First-principles data

According to r²SCAN, orthorhombic MnCoB3(131) (Cmcm) (CoB3-terminated, with Mn beneath) has a surface energy γ of 1.91 J/m2.
According to r²SCAN, the (0001) surface of LaNi3 (R-3m) (ending in half a plane of Ni over La) has a workfunction of 2.75 eV.